Task: estimate the r²SCAN+rVV10 result for the ligand transfer F* + Zn(acac)2 → acac* + ZnF(acac), which hands acac to a top Si atom (originally bonded to 3 O and 1 F) on α-cristobalite SiO2(101) with 4.9 F atoms per nm² (1.63 nm² surface cell).
Answer: bond length of the newly formed O–Si bond in the product state 1.71 Å